r2SCAN run on cuprostibite (dicopper antimonide) finished: mean Bader basin volume (Cu) = 12.7 Å³, mean Bader basin volume (Sb) = 23.1 Å³
r2SCAN run on MgSnGeO₅ (C2/c) finished: mean Bader basin volume (Mg) = 5.7 Å³, mean Bader basin volume (Sn) = 9.7 Å³, mean Bader basin volume (Ge) = 7.7 Å³, mean Bader basin volume (O) = 14.4 Å³